AgAsO3 in R-3 / r2SCAN meta-GGA / unit cell dimension a: 4.899 Å / c-axis length: 17.20 Å
rhombohedral HfZr₃NbN₅ in R3m, neutral B interstitial defect, 30-atom cell / DFT (PBEsol) / electronic DOS in a window of about ±0.4 eV centered on the Fermi energy: 0.308 states/eV per atom
trigonal Zr₃W₃Al₂C₄ in P3m1 / r²SCAN-L / electronic DOS in a window of about ±0.4 eV centered on the Fermi energy: 0.432 states/eV per atom
trigonal TlGeSbBr₆ (112̄0) surface in P312, 7.1 Å film / HSE06 hybrid DFT / conduction band minimum below the vacuum level: 3.38 eV
hexagonal CrAl₃ (0001) surface in P6₃/mmc, 4.5 Å film / PBEsol+SOC / net magnetization: 0.50 μ_B/atom
orthorhombic Nb₁₂MoAl₃ in Pmmm, neutral missing Nb atom (site 1 of 5), 32-atom cell, from the pure elements / DFT (PBEsol) / E_f: 3.27 eV
hexagonal gadolinium indate (GdInO₃) in P6₃cm, Zn dopant on an In site, 1 in 6 / DFT (PBEsol) / computed width of the largest electronic gap close to EF: 1.716 eV / computed electronic gap between occupied and empty levels: 0.040 eV
cubic PdAu₇ in Fm3̄m, Ag dopant on an Au site (next to 12 Au), 14.3% Ag / WC / electronic DOS in a window of about ±0.4 eV centered on the Fermi energy: 0.314 states/eV per atom
BaAg2SiSe2Te2 in C2, (100) surface, 11.0 Å film / DFT (PBEsol) (remark: doubtful: the cells may differ in a second way, such as a distortion that only some of them made, so their differences needn't come from the stated change) / ionization potential: 4.89 eV
monoclinic lanthanum orthoantimonate (LaSbO₄) in C2/c / HSE06 hybrid DFT / ΔHf: -2.38 eV/atom
monoclinic Sn₅Ge₉ in Cm, neutral Ge-on-Sn antisite defect (site 5 of 5), 42-atom cell / HISS / electronic DOS in a window of about ±0.4 eV centered on the Fermi energy: 0.038 states/eV per atom
trigonal Ni₃Au₂CuSn₆ (101̄0) surface in P3̄1m, 6.1 Å film / HSE06 hybrid DFT / computed electronic band gap: 0.00 eV